Crystal & System & Theory & Remark & Result \\
\hline
the reaction Al(CH3)2Cl* → Al(CH3)Cl* + CH3* on Al/Ni-terminated NiAl(110) precovered with 7.5 Cl per nm² & 0.94 nm² cell & harmonic transition-state theory on optB88-vdW//rev-vdW-DF2 & the same calculation in rev-vdW-DF2 missed its lab check on clean surfaces' barriers; the layer rearranges into a higher form than its reference, and a lower one may exist; an adsorbed state may be short-lived; only an estimate, as no saddle converged; may be too fast, as any rise to the separated fragments isn't counted & base-10 logarithm of the forward reaction rate constant in s⁻¹ at 200 °C 4.5; base-10 logarithm of the forward reaction rate constant in s⁻¹ at 300 °C 5.9; base-10 logarithm of the forward reaction rate constant in s⁻¹ at 400 °C 6.8 \\
the reaction Ru(C2H5)Cp(CO)2* → Ru(CH3CH)Cp(CO)2* + H* on Ru(0001) precovered with 5.0 C2H5 per nm² & 1.59 nm² cell & harmonic transition-state theory on optB88-vdW//rev-vdW-DF2 & the same calculation in rev-vdW-DF2 missed its lab check on clean surfaces' barriers; the layer rearranges into a higher form than its reference, and a lower one may exist; the search may have missed a lower arrangement of the layer; may be too fast, as any rise to the separated fragments isn't counted & base-10 logarithm of the forward reaction rate constant in s⁻¹ at 200 °C 7.2; base-10 logarithm of the forward reaction rate constant in s⁻¹ at 300 °C 8.3; base-10 logarithm of the forward reaction rate constant in s⁻¹ at 400 °C 9.1 \\
reaction CH$_3$N* → CH$_2$N* + H* on Al-terminated D023-ZrAl$_3$(110) & - & harmonic transition-state theory on rev-vdW-DF2 & this method missed its lab check on barriers & base-10 logarithm of the forward reaction rate constant in s⁻¹ at 200 °C 3.2; base-10 logarithm of the forward reaction rate constant in s⁻¹ at 300 °C 4.9; base-10 logarithm of the forward reaction rate constant in s⁻¹ at 400 °C 6.1; 300 °C reverse rate constant per site at unit coverages, log10(k/s⁻¹) 5.9 \\
reaction MoO2(acac)2* → MoO2(acac)* + acac* on Mo(110) precovered with 24.0 B per nm² & 1.75 nm² cell, acac: acetylacetonate & harmonic transition-state theory on RPBE//rev-vdW-DF2 & a ligand has nearly left the adsorbed molecule; the search may have missed a lower arrangement of the layer; the saddle is mainly another motion than the bond's breaking; may be too fast, as any rise to the separated fragments isn't counted & base-10 logarithm of the forward reaction rate constant in s⁻¹ at 200 °C -1.8; base-10 logarithm of the forward reaction rate constant in s⁻¹ at 300 °C 0.9; base-10 logarithm of the forward reaction rate constant in s⁻¹ at 400 °C 2.8 \\
CH$_3$CH(CH$_2$)CH$_3$ dissociation step Al(CH$_3$CH(CH$_2$)CH$_3$)3* → Al(CH$_3$CH(CH$_2$)CH$_3$)2* + CH$_3$CH(CH$_2$)CH$_3$* on Al-terminated RuAl(100), Cl precoverage 3.7 nm⁻² & 1.61 nm² surface supercell & harmonic transition-state theory on optB88-vdW//rev-vdW-DF2 & the same calculation in rev-vdW-DF2 missed its lab check on clean surfaces' barriers; may be too fast, as any rise to the separated fragments isn't counted & base-10 logarithm of the forward reaction rate constant in s⁻¹ at 200 °C 5.9; base-10 logarithm of the forward reaction rate constant in s⁻¹ at 300 °C 7.2; base-10 logarithm of the forward reaction rate constant in s⁻¹ at 400 °C 8.1; base-10 logarithm of the reaction probability per incident gas molecule at 300 °C, if not blocked by the layer 0.0 \\
reaction AlH3(N(CH3)3)* → AlH3* + N(CH3)3* on Al-terminated Al3Ta(110) precovered with 17.2 Al per nm² & 1.4 nm² surface supercell & harmonic transition-state theory on rev-vdW-DF2 & this method missed its lab check on clean surfaces' barriers; may be too fast, as any rise to the separated fragments isn't counted & base-10 logarithm of the forward reaction rate constant in s⁻¹ at 200 °C 5.3; base-10 logarithm of the forward reaction rate constant in s⁻¹ at 300 °C 6.7; base-10 logarithm of the forward reaction rate constant in s⁻¹ at 400 °C 7.7; log10 of the reaction probability per gas-surface collision at 300 °C -4.4 \\
reaction AlH2(N(CH3)3)* → AlH2* + N(CH3)3* on Al/Cu-terminated θ-CuAl2(101) & - & harmonic transition-state theory on RPBE//rev-vdW-DF2 & - & base-10 logarithm of the forward reaction rate constant in s⁻¹ at 200 °C 6.9; base-10 logarithm of the forward reaction rate constant in s⁻¹ at 300 °C 8.2; base-10 logarithm of the forward reaction rate constant in s⁻¹ at 400 °C 9.1; 300 °C reverse rate constant per site at unit coverages, log10(k/s⁻¹) 9.9 \\
reaction Hf(CH3O)(MeCp)2N* → Hf(CH3O)(MeCp)2* + N* on Hf/N-terminated HfN(100) & - & harmonic transition-state theory on RPBE//rev-vdW-DF2 & - & base-10 logarithm of the forward reaction rate constant in s⁻¹ at 200 °C -18.2; base-10 logarithm of the forward reaction rate constant in s⁻¹ at 300 °C -12.8; base-10 logarithm of the forward reaction rate constant in s⁻¹ at 400 °C -8.9; 300 °C reverse rate constant per site at unit coverages, log10(k/s⁻¹) 10.1 \\
reaction Hf(N(CH3)2)3(Cp)* → Hf(cyclo[CCHCHCHCH])(N(CH3)2)3* + H* on Si-terminated HfSi(210) (axes b < c < a) & - & harmonic transition-state theory on r²SCAN+rVV10//rev-vdW-DF2 & the same calculation in rev-vdW-DF2 missed its lab check on barriers & base-10 logarithm of the forward reaction rate constant in s⁻¹ at 200 °C 6.1; base-10 logarithm of the forward reaction rate constant in s⁻¹ at 300 °C 7.3; base-10 logarithm of the forward reaction rate constant in s⁻¹ at 400 °C 8.1; log10 of the reaction probability per gas-surface collision at 300 °C 0.0 \\
reaction Ir(EtCp)(chd)* → Ir(chd)* + (EtCp)* on Ir(211) precovered with 5.5 H per nm² & 1.82 nm² cell, chd: 1,3-cyclohexadiene & harmonic transition-state theory on RPBE//rev-vdW-DF2 & an adsorbate's ring lies on the surface, and has nearly left its metal; may be too fast, as any rise to the separated fragments isn't counted & base-10 logarithm of the forward reaction rate constant in s⁻¹ at 200 °C 11.7; base-10 logarithm of the forward reaction rate constant in s⁻¹ at 300 °C 12.0; base-10 logarithm of the forward reaction rate constant in s⁻¹ at 400 °C 12.2 \\
conversion of adsorbed CHCCHCHCHO and adsorbed oxygen into adsorbed CHCCHCHCO and adsorbed OH on Pt(111) & - & harmonic transition-state theory on RPBE//rev-vdW-DF2 & - & log10 k$_{fwd}$ (s⁻¹ per site, unit coverages) at 200 °C 2.8; log10 k$_{fwd}$ (s⁻¹ per site, unit coverages) at 300 °C 4.7; log10 k$_{fwd}$ (s⁻¹ per site, unit coverages) at 400 °C 6.1; 300 °C reverse rate constant per site at unit coverages, log10(k/s⁻¹) -3.6 \\
reaction MoH2Cp2* → MoH2(cyclo[CCHCHCHCH])(Cp)* + H* on Mo/Si-terminated tetragonal MoSi2(110) & - & harmonic transition-state theory on r²SCAN+rVV10//rev-vdW-DF2 & the same calculation in rev-vdW-DF2 missed its lab check on barriers & base-10 logarithm of the forward reaction rate constant in s⁻¹ at 200 °C 8.7; base-10 logarithm of the forward reaction rate constant in s⁻¹ at 300 °C 9.4; base-10 logarithm of the forward reaction rate constant in s⁻¹ at 400 °C 9.9; log10 of the reaction probability per gas-surface collision at 300 °C 0.0 \\
reaction RhCp(CO)2* + H* → Rh(CO)2* + CpH* on Rh(100) & - & harmonic transition-state theory on RPBE//rev-vdW-DF2 & an adsorbate's ring lies on the surface, and has nearly left its metal; the saddle is only one stage's, and another may be higher; DFT didn't follow the whole path & log10 k$_{fwd}$ (s⁻¹ per site, unit coverages) at 200 °C 3.6; log10 k$_{fwd}$ (s⁻¹ per site, unit coverages) at 300 °C 5.2; log10 k$_{fwd}$ (s⁻¹ per site, unit coverages) at 400 °C 6.4 \\
splitting of Rh(CH$_2$CHCH$_2$)(CO)$_2$* into Rh(CH$_2$CCH$_2$)(CO)$_2$* and H* on Si-terminated RhSi(011) in the MnP structure type, indexed with b < a < c, precovered by 12.6 Si per square nanometre & 1.58 nm² surface supercell & harmonic transition-state theory on rev-vdW-DF2 & this method missed its lab check on clean surfaces' barriers; an adsorbed state may be short-lived; the barrier may be too high, as the path starts above the reactants' lowest state; the search may have missed a lower arrangement of the layer; may be too fast, as any rise to the separated fragments isn't counted & base-10 logarithm of the forward reaction rate constant in s⁻¹ at 200 °C -6.2; base-10 logarithm of the forward reaction rate constant in s⁻¹ at 300 °C -2.7; base-10 logarithm of the forward reaction rate constant in s⁻¹ at 400 °C -0.3 \\
reaction CH4* → CH3* + H* on Si-terminated IrSi(011) (axes b < a < c) precovered with 8.9 CH3 per nm² & 1.57 nm² surface supercell & harmonic transition-state theory on r²SCAN+rVV10//rev-vdW-DF2 & the same calculation in rev-vdW-DF2 missed its lab check on clean surfaces' barriers; the layer rearranges into a lower form than its reference; the layer has a lower arrangement that the search missed; counts from the reactant's rearranged layer; the top may be too high, as its layer is in a higher form than the reactant's & base-10 logarithm of the forward reaction rate constant in s⁻¹ at 200 °C -9.8; base-10 logarithm of the forward reaction rate constant in s⁻¹ at 300 °C -6.5; base-10 logarithm of the forward reaction rate constant in s⁻¹ at 400 °C -4.2 \\
N loss from adsorbed MoNBr$_2$ to give MoBr$_2$* and N* on β-Mo$_2$N(001) with Mo/N termination & - & harmonic transition-state theory on r²SCAN+rVV10//rev-vdW-DF2 & the same calculation in rev-vdW-DF2 missed its lab check on barriers; a lower path, on which other bonds change too, may exist; a much lower path may exist & base-10 logarithm of the forward reaction rate constant in s⁻¹ at 200 °C -0.5; base-10 logarithm of the forward reaction rate constant in s⁻¹ at 300 °C 1.9; base-10 logarithm of the forward reaction rate constant in s⁻¹ at 400 °C 3.6; 300 °C reverse rate constant per site at unit coverages, log10(k/s⁻¹) 1.4 \\
surface step SiH$_3$CH$_3$* → SiH$_2$CH$_3$* + H* on the Ni termination of δ-Ni$_2$Si(100) (cell axes b < a < c) covered beforehand with 5.7 CO per nm² & 1.05 nm² surface supercell & harmonic transition-state theory on r²SCAN+rVV10//rev-vdW-DF2 & the same calculation in rev-vdW-DF2 missed its lab check on clean surfaces' barriers; the layer rearranges into a higher form than its reference, and a lower one may exist; no saddle was found on the path & base-10 logarithm of the forward reaction rate constant in s⁻¹ at 200 °C 12.8; base-10 logarithm of the forward reaction rate constant in s⁻¹ at 300 °C 12.9; base-10 logarithm of the forward reaction rate constant in s⁻¹ at 400 °C 13.1; 300 °C reverse rate constant per site at unit coverages, log10(k/s⁻¹) 12.6; base-10 logarithm of the reaction probability per incident gas molecule at 300 °C, if not blocked by the layer 0.0 \\
reaction Si2Cl6* → 2 SiCl3* on Ni/Si-terminated NiSi(111) precovered with 1.9 Me-amd per nm² & 1.54 nm² cell, Me-amd: N,N'-dimethylacetamidinate & harmonic transition-state theory on rev-vdW-DF2 & this method missed its lab check on clean surfaces' barriers; the search may have missed a lower arrangement of the layer; only an estimate, as no saddle converged; may be too fast, as any rise to the separated fragments isn't counted & base-10 logarithm of the forward reaction rate constant in s⁻¹ at 200 °C 5.0; base-10 logarithm of the forward reaction rate constant in s⁻¹ at 300 °C 6.3; base-10 logarithm of the forward reaction rate constant in s⁻¹ at 400 °C 7.2; base-10 logarithm of the reaction probability per incident gas molecule at 300 °C, if not blocked by the layer -5.3 \\
SiH$_2$Cl$_2$* → SiHCl$_2$* + H* over Si-terminated tetragonal WSi$_2$(112) in the presence of 4.8 CH$_3$ per nm² & 1.24 nm² surface supercell & harmonic transition-state theory on rev-vdW-DF2 & this method missed its lab check on clean surfaces' barriers; the surface itself rearranges; the saddle is mainly another motion than the bond's breaking & base-10 logarithm of the forward reaction rate constant in s⁻¹ at 200 °C 1.4; base-10 logarithm of the forward reaction rate constant in s⁻¹ at 300 °C 3.1; base-10 logarithm of the forward reaction rate constant in s⁻¹ at 400 °C 4.3; base-10 logarithm of the reaction probability per incident gas molecule at 300 °C, if not blocked by the layer -10.8 \\
reaction Co(CH3CH(CH3)NCHCNCH(CH3)CH3)(iPr-dad)* → Co(iPr-dad)* + CH3CH(CH3)NCHCNCH(CH3)CH3* on Co/Si-terminated CoSi2(110) & iPr-dad: 1,4-diisopropyl-1,4-diazabutadiene & harmonic transition-state theory on rev-vdW-DF2 & this method missed its lab check on barriers & base-10 logarithm of the forward reaction rate constant in s⁻¹ at 200 °C 4.5; base-10 logarithm of the forward reaction rate constant in s⁻¹ at 300 °C 5.9; base-10 logarithm of the forward reaction rate constant in s⁻¹ at 400 °C 6.9; 300 °C reverse rate constant per site at unit coverages, log10(k/s⁻¹) -13.0 \\
the reaction Ni(CH2CHCH2)(Cp)* + H* → Ni(Cp)* + CH3CHCH2* on Al-terminated Ni2Al3(10-11) & - & harmonic transition-state theory on RPBE//rev-vdW-DF2 & only an estimate, as no saddle converged & log10 k$_{fwd}$ (s⁻¹ per site, unit coverages) at 200 °C 0.8; log10 k$_{fwd}$ (s⁻¹ per site, unit coverages) at 300 °C 2.9; log10 k$_{fwd}$ (s⁻¹ per site, unit coverages) at 400 °C 4.3; 300 °C reverse rate constant per site at unit coverages, log10(k/s⁻¹) -23.3 \\
dissociation of adsorbed CH$_3$OH into adsorbed CH$_2$OH and H on Si/Ti-terminated C54 TiSi$_2$(131) (a < b < c setting) & - & harmonic transition-state theory on rev-vdW-DF2 & this method missed its lab check on barriers; the barrier may be too low, as DFT didn't follow the whole path & base-10 logarithm of the forward reaction rate constant in s⁻¹ at 200 °C 2.1; base-10 logarithm of the forward reaction rate constant in s⁻¹ at 300 °C 3.8; base-10 logarithm of the forward reaction rate constant in s⁻¹ at 400 °C 5.0; 300 °C reverse rate constant per site at unit coverages, log10(k/s⁻¹) 6.8; log10 of the reaction probability per gas-surface collision at 300 °C -1.2 \\
CH$_2$CHCHC(a) → CHCHCHC(a) + H(a) on the Co(0001) facet & - & harmonic transition-state theory on optB88-vdW//rev-vdW-DF2 & the same calculation in rev-vdW-DF2 missed its lab check on barriers & base-10 logarithm of the forward reaction rate constant in s⁻¹ at 200 °C 8.3; base-10 logarithm of the forward reaction rate constant in s⁻¹ at 300 °C 9.1; base-10 logarithm of the forward reaction rate constant in s⁻¹ at 400 °C 9.7; 300 °C reverse rate constant per site at unit coverages, log10(k/s⁻¹) 7.6 \\
reaction CH3* → CH2* + H* on Al-terminated γ-TiAl(110) precovered with 10.2 CH3 per nm² & 1.37 nm² surface supercell & harmonic transition-state theory on r²SCAN+rVV10//rev-vdW-DF2 & the same calculation in rev-vdW-DF2 missed its lab check on clean surfaces' barriers; the surface itself rearranges; the layer rearranges into a lower form than its reference; the layer has a lower arrangement that the search missed; counts from the reactant's rearranged layer; the top may be too high, as its layer is in a higher form than the reactant's; may include a further rebuilding of the surface; the slab's lower magnetic state isn't used & base-10 logarithm of the forward reaction rate constant in s⁻¹ at 200 °C 10.7; base-10 logarithm of the forward reaction rate constant in s⁻¹ at 300 °C 11.1; base-10 logarithm of the forward reaction rate constant in s⁻¹ at 400 °C 11.4; 300 °C reverse rate constant per site at unit coverages, log10(k/s⁻¹) -0.8 \\